Simulation summary

Within DFT-LDA, trigonal ClHgNZn (space group P3m1) is found to have a mean atomic volume of 19.5 Å³/atom. tetragonal AlAsCo2La2 (space group P4mm) was studied in PET-OMat-S (machine-learned potential) (remark: without LO-TO splitting), where its top zone-centre optical mode equals 311 cm⁻¹. Within DFT (PBE), trigonal MoN2Zr (space group P-3m1) is found to have a mean atomic volume of 11.1 Å³/atom. HfZrMoN3 (space group P3m1) was studied in SevenNet-0 (machine-learned potential), where its B0 equals 210 GPa.